Simulation summary

Crystal; Case; Method; Remark; Result
hydrogen-passivated silicon (001) 2×1 surface at +3.0% strain parallel to the surface; "reaction H* + H* → H2(g) (recombinative desorption; both atoms leave one Si atom) with both atoms from the first of two neighbouring top atoms that aren't dimerised (SiH-H and SiH-H), 2.51 nm² slab cell"; ωB97M-V//r²SCAN+rVV10; "r2SCAN+rVV10 missed its lab check on barriers; includes a rearrangement after desorption; the saddle may be that of another motion"; effective energy barrier including the desorption step (largest climb from any state to any later state) 2.07 eV
m-HfO₂; point defect Pd_Hf; DD-RSH-CAM; a further charge may be stable; "maximum stable charge state 0.00 e; lowest stable charge state -4 e"